Compound & System & Theory & Remark & Site-projected moment of Nb (Hirshfeld scheme) [μ_B] & net magnetic moment (spin) [μ_B] \\
\hline
one Nb atom on free-standing graphene with a 555-777 divacancy & TS for passing through the sheet & r2SCAN+rVV10 & the spin state depends on the k-mesh & 0.90 & 1.06 \\